First-principles data

Q: What does r2SCAN meta-GGA give for a (110)-oriented surface of tetragonal GeO$_{2}$ (slab thickness = 9.4 Å)?
A: The electron affinity χ is 5.9 eV.

Task: estimate the DFT (PBE) result for the (110) surface of thortveitite-type Cd2As2O7 (C2/m) (16.7 Å film).
Answer: electron affinity χ 5.5 eV

Task: estimate the DFT (PBE) result for CoAg (P-6m2) (remark: without LO-TO splitting).
Answer: highest optical phonon frequency at Γ 207 1/cm

Task: estimate the DFT (PBEsol) result for the (100) surface of TaVO5 (Pmn21) (5.6 Å film) (remark: doubtful: it includes the strain energy of another functional's geometry).
Answer: γ$_{surf}$ 0.6 J/m2

Task: estimate the DFT (PBE) result for a (11$\bar{2}$0)-oriented surface of ordered Rb$_{0.5}$K$_{0.5}$H (R$\bar{3}$m) (slab thickness = 6.2 Å).
Answer: γ$_{surf}$ 0.3 J/m2

Q: What does HSE06@PBE give for Mg$_{4}$HfN$_{4}$ (P$\bar{4}$3m)?
A: The theoretical largest gap near E$_{F}$ is 3.561 eV and the theoretical E$_{gap}$ (HOMO-LUMO) is 3.561 eV.

Q: What does DFT (PBEsol) give for MgCd$_{2}$O$_{3}$ (Cm)?
A: The E$_{form}$ is -1.6 eV atom⁻¹.

Task: estimate the BLYP result for a 2D sheet of Sb$_{3}$GaS$_{4}$Te$_{2}$ (remark: doubtful).
Answer: ionisation energy 4.8 eV

Task: estimate the rVV10 result for an iodine-on-tellurium substitution (ITe) (site 3 of 4) in ordered W$_{0.25}$Mo$_{0.75}$Te$_{2}$ (Pmm2) (sublattice concentration 1/16).
Answer: energy of substitution 0.5 eV

Task: estimate the DFT-LDA result for a 2D sheet of Bi1 Ge1 Sb1 Te4 (No. 10) (thickness 1 layer).
Answer: ionisation energy 5.3 eV

Task: estimate the DFT (PBEsol) result for a (11$\bar{2}$0)-oriented surface of CoCuSn$_{2}$ (P$\bar{3}$m1) (slab thickness = 6.0 Å).
Answer: work function Φ 4.5 eV

Q: What does DFT (PBEsol) give for a (11-20) film of Sr2NF (about 8 Å thick ({110} on the underlying cubic axes), with Cl for the outermost F)?
A: The ionisation energy is 2.6 eV.

Q: What does DFT (PBEsol) give for a (110)-oriented surface of CsCl-type CoFe (slab thickness = 10.0 Å) (remark: doubtful: it includes the strain energy of another functional's geometry)?
A: The γ$_{surf}$ is 2.6 J/m2.

Q: What does PET-MAD-S 1.6 (machine-learned potential) give for WAl5 (P6322)?
A: The volume per atom is 15 A^3/atom.

Task: estimate the rVV10 result for a neutral selenium-on-molybdenum antisite (SeMo) (site 4 of 4) in ordered MoSe$_{1.25}$S$_{0.75}$ (P1) (supercell size: 24 atoms).
Answer: theoretical largest gap near E$_{F}$ 0.399 eV and theoretical E$_{gap}$ (HOMO-LUMO) 0.000 eV

Q: What does r2SCAN meta-GGA give for ordered Cd$_{0.2}$Hg$_{0.8}$Te (F222)?
A: The unit-cell parameter a is 6.572 Å, the unit-cell parameter b is 6.576 Å and the unit-cell parameter c is 32.82 Å.